Computed values

antiperovskite Ca3BiN [Pm-3m, no. 221]
functional: r²SCAN
vib. free energy (50 K): 36 meV per atom
vib. free energy (100 K): 32 meV per atom
vib. free energy (200 K): 14 meV per atom
vib. free energy (298 K): -14 meV per atom
vib. free energy (600 K): -142 meV per atom
vib. free energy (1000 K): -371 meV per atom